Calculated properties

1. reaction of MoO2Br2 gas with 3 CH3OH gas to form solid molybdenum, 3 HCHO(g), 2 HBr(g) and 2 H2O(g): optB88-vdW//rev-vdW-DF2 (remark: this method missed its lab check, putting depositions too far uphill) electronic energy change of the reaction, ΔE 4.31 eV, free energy change of the reaction at 200 °C, 1 bar of each gas 1.93 eV, free energy change of the reaction at 300 °C, 1 bar of each gas 1.53 eV, free energy change of the reaction at 400 °C, 1 bar of each gas 1.13 eV